Computed values

| formula | symmetry | method | enthalpy of formation [eV atom⁻¹] |
|---|---|---|---|
| stannous phosphite (SnHPO3) | Cc | r2SCAN+rVV10 | -1.67 |